Computed values

r²SCAN on HSE06 geometries predicts that the N_i-Mn_Ga complex in gallium nitride (GaN) (charge +1, spin 2, about Cs symmetry, nucleus: Ga with 4 N at 1.93 to 1.96 Å, 3.22 Å from the atom with the most spin, mean of 2 alike) (remark: a state with opposed spins is lower; not HSE06's ground state; the isotropic part lacks core polarization; in a test radical the isotropic part was over 25% off the all-electron value) has an isotropic ⁶⁹Ga hyperfine coupling a of 18.5 MHz and an axial ⁶⁹Ga hyperfine coupling b (A∥ = a + 2b) of 1.22 MHz.